Calculated properties

DFT-PBEsol predicts that AlN (wurtzite), Zn content 8.33% and Ti content 8.33% of cation sites ((0001) film with ε_xx = ε_yy = 0% in the film plane, one Al40Zn4Ti4N48 SQS supercell, all dipoles reversed together via the layered hexagonal structure) (remark: not checked against measurements) has an energy barrier to polarisation reversal, ΔE_b of 318.5 meV per formula unit, a relative energy of the reversed state (initial state = 0, dopants not redistributed) of 3.1 meV per formula unit and a spontaneous polarization P_s (half the switched charge along c) of 129.5 μC cm⁻². r²SCAN on HSE06 geometries predicts that interstitial Ir in 4H-SiC (P63mc) (4H polytype, charge 0, spin 1/2, about C1 symmetry, nucleus: C with 4 Si at 1.88 to 1.90 Å, 3.01 Å from the atom with the most spin) has a net spin within the atom's Voronoi cell of 0.029 electrons. transition-state theory on HSE06-D3(BJ)//r²SCAN+rVV10 with a ωB97M-V cluster correction predicts that the etch step (*N)SiF3 + HF(g) + NH3(g) → *NH + NH3(g) + SiF4(g) (HF breaking the last Si-N back bond, with NH3 as the proton's relay; once the site has reacted with 2 HF) on (0001)-oriented β-Si3N4 capped with F and NH at respective areal densities of 6.0 and 6.0 per nm² (periodic slab with a lateral area of 1.50 nm²) (remark: r2SCAN+rVV10 missed its lab check on barriers) has a log₁₀ k, k in s⁻¹, for crossing the barrier from an intermediate at 25 °C of -5.8, a log₁₀ k, k in s⁻¹, for crossing the barrier from an intermediate at 250 °C of 2.3 and a log₁₀ k, k in s⁻¹, for crossing the barrier from an intermediate at 600 °C of 6.6. HSE06 on r²SCAN geometries gives an O atom (bonded to 3 Ga; 3.52 Å from the defect) at interstitial H (charge -1; as a hydroxyl; nearest metals Ga at 2.2 Å, Ga at 2.3 Å, In at 2.7 Å, Ga at 3.3 Å and Ga at 3.6 Å) in non-crystalline In-Ga oxide of metal composition In:Ga = 1:5 (remark: such values missed their lab check; a learned potential made the glass; the structure isn't a minimum in HSE06; it may ionize in a larger cell; metals trap two of the electrons, and in HSE06 such forms are almost never as stable as charge +1) a ¹⁷O quadrupolar coupling constant C_Q of 4.12 MHz. LDA on r²SCAN+rVV10 geometries gives an unsupported w-ZnO(0001) film (P6_3mc, 7 cation layers) (2×2 surface cell, positive face with 2 OH⁻ added, negative face with 2 H⁺ added, 1 Be replacing Zn per 36 Å² cell, located in the negative face's outermost cation layer) (remark: not checked against measurements; sensitive to the arrangement of H) a vacuum-level offset of the doped film minus that of the undoped film (positively polarized surface relative to negatively polarized surface) of 0.02 eV. r²SCAN+rVV10 predicts that the reaction Ni* + CH3COOH(g) → Ni(CH3COO)* + 0.5 H2(g) at the added Ni atom (originally bonded to 3 Ni) on Ni(111) + adatom (lateral cell area of 1.30 nm²) (remark: not checked against measurements) has a ΔE of ligand uptake of -1.72 eV. DFT-PBEsol gives the band of the antisymmetric C-H stretch of CH3 bonded to In (4 modes per cell) at the reacting site after the step O-H* + InMe3 → O-InMe2* + CH4 on hydroxylated m-HfO2(-111) with 2.3 terminal and 2.3 bridging OH groups per nm² (lateral cell size 1.3 nm²) (remark: not checked against measurements; another conformer than in r2SCAN+rVV10; noisy force constants; the product may have lower forms; rough, from few k-points) an infrared band strength per cell, summed over the two in-plane axes of 18 km/mol. r²SCAN+rVV10 gives an adsorbed Pt monomer at a type-B step (triangular microfacet) on Zn(0001) (remark: this method missed its lab check on barriers) a terrace hopping barrier, upper terrace of 0.018 eV. RPBE//rev-vdW-DF2 predicts that the surface step cyclo-CCCH2CHCHCHCHCH* → cyclo-CCCH2CCHCHCHCH* + H* on θ-CuAl2(101) (Al/Cu termination) (remark: not checked against measurements) has a surface reaction energy ΔE, each adsorbate in its own cell of 0.87 eV. HSE06-D3(BJ)//r²SCAN+rVV10 gives the etch step (*O)SiF2(CH3) + HF(g) + H2O(g) → *OH + H2O(g) + SiF3(CH3)(g) (HF breaking the last Si-O back bond, with H2O as the proton's relay) on α-cristobalite SiO2(101) with 4.9 single silanols per nm² (1.63 nm² cell) (remark: r2SCAN+rVV10 missed its lab check on barriers) a reaction barrier measured from the adsorbed initial state of 1.03 eV, an E_TS (relative to separated reactants) of -0.34 eV, a reverse barrier from the adsorbed products of 0.63 eV and an overall barrier height (greatest energy of any state above any preceding one, desorption steps included) of 1.44 eV. DFT-PBEsol predicts that the band of the symmetric Ge-Si stretch of SiH2 bonded to two Ge (one mode per cell) at the reacting site before the step SiH2* → SiH* + H* (bridging neighbouring atoms of two dimers in one row (Ge and Ge)) on (2×1)-reconstructed Si(001) with all other surface sites left bare (lateral cell size 2.4 nm²) (remark: less sure, as it couples to atoms that were held) has a harmonic vibrational frequency of 309 cm⁻¹. rev-vdW-DF2 predicts that Rh(CH2CHCH2)2(CH2CHCH)* → Rh(CH2CHCH2)2* + CH2CHCH* on Rh(100) (remark: the path may not begin at the reactant's pose) has a Rh-C bond length in the transition state (breaking bond) of 2.52 angstrom, a transition-state imaginary-mode wavenumber with immobile slab atoms, sign dropped of 188 cm⁻¹, a Q_ads^TS (Bader, net) of -0.51 e and a ΔE_ZPE‡ for the forward reaction of -0.02 eV. DFT-HSE06 predicts that a substitutional Cr impurity at the Ti site in anatase TiO2 (#141) (total magnetic moment 1 μB for q = +3 and 2 μB for q = +2) (remark: the same atoms are lower as another defect; the spin is unsure; such energies were too low in their lab check) has an E_em^vert (e⁻ capture, initial q = +3) of 1.82 eV. DFT-HSE06 predicts that C on O's site next to Y on Al's site in α-Al2O3 (R-3c) (charge +1, spin 1/2, about C1 symmetry, nucleus: Al with 6 O at 1.84 to 1.97 Å, 2.88 Å from the atom with the most spin) (remark: a lower, rearranged state exists; the isotropic part lacks core polarization) has a principal ²⁷Al hyperfine coupling of smallest magnitude of 16.8 MHz, an aluminum-27 A-tensor principal value ranked second by magnitude of 17.5 MHz and a largest-magnitude principal value of the ²⁷Al hyperfine tensor of 22.5 MHz. RPBE on r²SCAN geometries gives Y dissolved in TiN (#225) (chemical-potential range limited by precipitation of the pure elements or by vacancies forming spontaneously, without other compounds as competing phases) (remark: the same calculation in r2SCAN missed its lab check) a Ti-rich equilibrium activation enthalpy of diffusion via V_Ti, with its most stable site as the zero of energy of 5.08 eV and an equilibrium E_a for Ti-vacancy-assisted diffusion from the ground-state site, N-rich of 3.32 eV. RPBE predicts that an oxygen vacancy near the a-SiO2/β-Ga2O3(-201) interface (5.1 Å into the amorphous SiO2 from interface 1, total charge 0, reaction: Si-Si + H2O → Si-OH + H-Si) (remark: one path at one site in one model; an end point may not be fully relaxed; the path dips below its end; not checked against measurements) has a final-state energy, E_FS, with the bare neutral site and H2O in the gas phase as the energy zero of -0.24 eV. rev-vdW-DF2 predicts that the reaction N2O* → N2* + O* on Mo(110) precovered with 10.7 CO per nm² (1.12 nm² cell) (remark: this method missed its lab check on clean surfaces' barriers; an adsorbed state may be short-lived; the layer rearranges into a higher form than its reference, and a lower one may exist) has an activation barrier relative to the adsorbed reactant of 0.18 eV. HSE06 on r²SCAN+rVV10 geometries gives scandium-doped Hf0.75Zr0.25O2 in the polar Pca2_1 phase, Sc on 12.5% of cation sites with compensating V_O on 3.12% of O sites (fully relaxed, one Hf21Zr7Sc4O62 SQS, lowest unconstrained polarization switching pathway found for 32 f.u.) a computed electronic band gap (at the transition state) of 5.49 eV. vdW-DF2 predicts that HNMe2 adsorbed on bare Ru(10-10) (coverage 1.09 per nm², intact) has a shortest N_ads–Ru_surf bond distance of 2.31 angstrom. DFT-r2SCAN gives the complex of substitutional Al_Ir with off-centre F_Ir in Ir (#225) (108-atom host supercell) (remark: not checked against measurements; may include binding to the vacancy beside F; only an order of magnitude, with no vibrational entropy) a log10 of the equilibrium association constant K = [XY]/([X][Y]) in dilute solution at 100 °C (pair and free-solute concentrations per host atom) of 14.1 and a log10 of the equilibrium association constant K = [XY]/([X][Y]) in dilute solution at 400 °C (pair and free-solute concentrations per host atom) of 8.0. DFT-r2SCAN predicts that one N atom replacing one O atom in amorphous In-Zn oxide (In:Zn atomic ratio 5:1) (3-fold O site, pre-defect bonds to In of 2.05/2.09/2.09 Å) (remark: a learned potential made the glass; not checked against measurements, and a related check on crystals missed; a single hole may be bound too weakly; one site in one model; may include the glass's own relaxation; in a larger cell the conduction band may take its electrons; includes a lasting rearrangement of the glass) has a (+1/0) thermodynamic transition level below the conduction band edge of -0.27 eV and a (+1/0) thermodynamic transition level above the valence band edge of 1.00 eV. G0W0@ωB97X-D3(BJ)//ωB97X-D3(BJ) gives gaseous SiHFBr (name: bromofluorosilyl radical) (remark: not checked against measurements) a binding energy of the occupied level numbered 13 from the HOMO, degenerate sets counted once of 37.6 eV. DFT-r2SCAN gives the Ag interstitial in GaAl7N8 (#8) (ordered alloy) a r_min(Ag–N), charge state q = +2 of 2.05 angstrom, a r_min(Ag–N), charge state q = +1 of 2.04 angstrom and a r_min(Ag–N), charge state q = -1 of 2.01 angstrom. harmonic transition-state theory on RPBE//rev-vdW-DF2 predicts that the reaction AlH2(Me-amd)* → AlH2* + Me-amd* on Co(0001) (Me-amd: N,N'-dimethylacetamidinate) (remark: only an estimate, as no saddle converged; a reactant or product has no intact minimum; further bonds break past the saddle) has a log10 of the forward rate constant in s⁻¹ at 200 °C of -5.7, a log10 of the forward rate constant in s⁻¹ at 300 °C of -2.3, a log10 of the forward rate constant in s⁻¹ at 400 °C of 0.0 and a log10 of the reactive sticking probability at 300 °C of -18.0.